First-principles data

crystal, space group, case, functional, result
Ge2SnTiO6, Fm-3m, -, PBEsol+U, calculated smallest direct gap 1.827 eV
potassium thallium gold iodide KTlAu2I4, I222, under biaxial strain of -2.4% in the (010) plane, HSE06 hybrid DFT, calculated band gap 3.52 eV
Ba2SnO2S2, P21/m, -, r2SCAN meta-GGA, electron effective mass 0.52 m_e
Be8HfZr3 intermetallic, Fmmm, -, r2SCAN meta-GGA, lattice constant a 6.459 Å; lattice constant b 7.612 Å; lattice constant c 13.18 Å; density 5.375 g/cm³; mean distance to the nearest neighbour 2.364 Å